r2SCAN+U predicts that FeMoO5P (C2/c) has a net magnetization of 0.0 μB/atom.
r2SCAN gives Ni2UP2 (I4/mmm) a net magnetization of 0.0 μB/atom.
r2SCAN predicts that CoBiO3 (I4/m) has a net magnetization of 0.0 μB/atom.
r2SCAN+rVV10 gives PbFe2O4·H2O (Cm) a net magnetization of 0.0 μB/atom.
r2SCAN predicts that MnZnF6 (R-3) has a net magnetization of 0.4 μB/atom. Measurements on it find a saturation moment per atom of 0.359 μB (LiSbF6 type, 4.2 K, magnetization vs 1/H).
PBE gives ordered Cs0.5Li0.5F (Fd-3m) a net magnetization of 0.0 μB/atom.
PBE gives SnLi8As (P-3m1) a net magnetization of 0.0 μB/atom.
PBE gives Ag5Tl3Te4 (R3m) a net magnetization of 0.0 μB/atom.
r2SCAN gives ordered Hg0.5Cd0.5O (C2/m) a net magnetization of 0.0 μB/atom.
optB86b-vdW predicts that Pd3S4Br2 (C2/m) has a net magnetization of 0.0 μB/atom.
r2SCAN+U predicts that TaMnO3F (Cc) has a net magnetization of 0.0 μB/atom.
r2SCAN predicts that BiLuBa2O6 (I4/m) has a net magnetization of 0.0 μB/atom.